First-principles data

We ran HSE06-D3(BJ)//r2SCAN+rVV10 on the ligand transfer F* + Sn(acac)2 → acac* + SnF(acac), which hands acac to the added Hf atom (originally bonded to 6 F) on HfF4(100) with one added HfF4 unit (1.52 nm² cell) (remark: not checked against measurements) and found that its energy of the most strongly bound state found (relative to the separated reactants) is -3.09 eV and its reaction energy (from the most strongly bound state found to the separated products) is 1.95 eV.
We ran ωB97M-V//ωB97X-D3(BJ) on gaseous Hf(NMe2)3(SMe) (name: tris(dimethylamido)(methanethiolato)hafnium) (remark: not checked against measurements) and found that its vertical ionization energy is 7.89 eV and its adiabatic ionization energy is 7.25 eV.
We ran r2SCAN+rVV10//rev-vdW-DF2 on CO2 on Ir(211) with 5.5 preadsorbed O atoms per nm² (slab cell with a surface area of 1.09 nm²) (remark: the same calculation in rev-vdW-DF2 missed its lab check on clean surfaces; it binds differently on the clean surface) and found that its change in adsorption energy from the clean surface (positive if weaker) is 0.43 eV.
When Be+Zr co-substituted GaN in the zinc blende structure (cation site fractions: Be 16.7%, Zr 16.7%) (fully relaxed, single Ga32Be8Zr8N48 SQS) is calculated with r2SCAN+rVV10, the effective coordination number of N is 3.9 and the mean bond length of N is 1.940 Å.
We ran r2SCAN meta-GGA on the (110) surface of ZrN in Fm-3m (bulk cleaved between layers separated by 1.62 Å, 16.2 Å slab with Zr and N in each outermost layer, after relaxation in the 1×1 cell, Zr lying 1.47 Å inward of the outermost atom) (remark: r2SCAN probably overstates the clean faces' magnetism) and found that its outward displacement from the bulk site is 0.09 Å, its lateral displacement from the bulk site is 0.00 Å, its Bader charge is 2.09 e, its shortest Zr-N distance is 2.14 Å and its atomic magnetic moment is 0.01 μB.
We ran optB86b-vdW on r2SCAN geometries on iridium interstitial migration in Ta in Im-3m (remark: not checked against measurements; activation energies built on it missed their lab check) and found that its migration barrier (in all three dimensions) is 0.10 eV.
We ran HSE06 (partly with r2SCAN force constants) + T-matrix and Boltzmann transport on the aluminum interstitial in zinc-blende GaP (q = +1, no scattering by free electrons or holes) (remark: the same calculation in r2SCAN missed its lab check on dopants that give free carriers; the defect's scattering is probably a little low; may not be converged in the phonon mesh) and found that its lattice thermal conductivity at 300 K (1e17 defects/cm³) is 112 W/(m K), its lattice thermal conductivity at 300 K (1e18 defects/cm³) is 103 W/(m K), its lattice thermal conductivity at 300 K (1e19 defects/cm³) is 71.3 W/(m K), its lattice thermal conductivity at 300 K (1e20 defects/cm³) is 35.6 W/(m K) and its lattice thermal conductivity at 300 K (1e21 defects/cm³) is 16.6 W/(m K).
When the gas-phase protolysis Ni(CH2CHCH2)Cp + HBr → Ni(CH2CHCH2)Br + CpH is calculated with PBE0-D3(BJ)//ωB97X-D3(BJ) (remark: the same calculation in ωB97M-V missed its lab check on activation energies), the activation enthalpy at 298 K (from separated reactants, singlet path) is 30.3 kJ/mol.
When the band of the antisymmetric N-C stretch of CH3 bonded to N (mixed with the rock of CH3 bonded to N; one mode per cell) at the reacting site before the step O-Hf(C5H5)(NMe2)(OH)* + H2O → O-Hf(C5H5)(OH)2* + HNMe2 (earlier: HfCp(NMe2)3 binds at O-H and loses NMe2 as HNMe2, then H2O replaces the grafted group's NMe2 with OH, releasing HNMe2) on alpha-cristobalite SiO2 (101) surface carrying 4.9 × 10¹⁴ single silanols/cm² (1.6 nm² per periodic cell) is calculated with rev-vdW-DF2 (remark: not checked against measurements), the infrared intensity (per cell, field normal to the surface) is 0.5 km/mol.
When the reaction Si-O + NH3 → Si-NH2 + H-O of one molecule with one Si-O bond in amorphous Hf2Si2O5N2 (at one 1.61 Å bond picked for a low transition state, with the attacked Si bonded to 3 O and 1 N, and the leaving O to 1 Si and 1 Hf at an angle of 166° to the bond) is calculated with PBE0-D3(BJ) on r2SCAN+rVV10 geometries (remark: a learned potential made the glass; the highest of 2 saddles; the attacked bond doesn't fully break; a higher saddle may lie on the way), the calculated gap of the cell at Γ (at the transition state) is 4.87 eV.
We ran r2SCAN on HSE06 geometries on Ta on Al's site in alpha-Al2O3 in R-3c (charge -3, spin 1/2, about C1 symmetry, nucleus: Ta with 6 O at 2.10 to 2.24 Å, part of the defect and with the most spin) (remark: transition-metal guests' couplings missed their lab check; this charge is never the stable one; the orbital term is left out, and may be large; the isotropic part lacks core polarization; in a test radical the isotropic part was over 25% off the all-electron value) and found that its axial ¹⁸¹Ta hyperfine coupling b (A∥ = a + 2b) is -44.0 MHz.
We ran DFT (PBEsol) on an unsupported 2.2-nm-thick nanosheet with (111) faces, made of Ni in Fm-3m (thickness of 11 atomic planes) and found that its relaxed interlayer spacing (layers 1 and 2 from the top) is 1.974 Å, its relaxed interlayer spacing (layers 2 and 3 from the top) is 1.997 Å and its relaxed interlayer spacing (layers 3 and 4 from the top) is 2.001 Å.
When Cu on Zn's site next to interstitial Li in wurtzite ZnO in P63mc (charge 0, Cs symmetry, local vibrational mode: the 2nd highest of 7) is calculated with r2SCAN meta-GGA, the share of the mode's kinetic energy (on the defect's Li) is 0.65, the share of the mode's kinetic energy (on an O 1.85 Å from the defect's Li, the higher in share of 2 such) is 0.14, the share of the mode's kinetic energy (on an O 1.85 Å from the defect's Li, the lower in share of 2 such) is 0.14 and the angle of the motion from the c axis (for the defect's Li) is 88 degrees.
We ran r2SCAN meta-GGA on Bi-doped ZnO (P63mc, 2.78% of Zn sites substituted, 1.2×10²¹ cm⁻³) (neutral dopants in a periodic supercell, undoped r2SCAN lattice parameters, without SOC) (remark: not checked against measurements) and found that its band velocity relative to the undoped band's (corrected for the array's band folding, at the Fermi surface) is 0.91, its spectral weight kept by the unfolded band (at the Fermi surface) is 83 %, its share of the band on Bi (at the Fermi surface) is 3.9 % and its share of the band on the replaced atom before doping (at the Fermi surface) is 1.2 %.
When C on As's site next to interstitial H in zinc-blende AlAs in F-43m (charge -2, C2v symmetry, local vibrational mode: the 5th highest of 14) is calculated with r2SCAN meta-GGA, the harmonic wavenumber is 675 cm-1 and the harmonic wavenumber (¹³C in place of ¹²C at the defect's C) is 654 cm-1.
When the gas-phase ion-pair formation e⁻ + PH2(hmds) → PH(hmds)⁺ + H⁻ + e⁻ (hmds: bis(trimethylsilyl)amido) is calculated with B2GP-PLYP-D3(BJ)//ωB97X-D3(BJ) (remark: not checked against measurements), the thermochemical threshold energy at 0 K is 8.96 eV.